{"compound": "cubic Sc6Pd7Al16", "space_group": "Fm-3m, #225", "system": "(211) face", "method": "r2SCAN+rVV10", "surface energy γ [J/m2]": 1.7}
{"compound": "trigonal Cs3P2I9", "space_group": "P-3m1, #164", "system": "(10-10) face", "method": "r2SCAN+rVV10", "surface energy γ [J/m2]": 0.2}